DFT results

At the AM05 level, cubic KTlZn2F6 in Fm-3m, no. 225 (remark: doubtful: it includes the strain energy of another functional's geometry) shows a ΔHf of -2.26 eV/atom.
At the DFT-HSE06 level, Zn7Se2Te5 in C2/m (remark: doubtful: it includes the strain energy of another functional's geometry) shows a ΔHf of -0.37 eV/atom.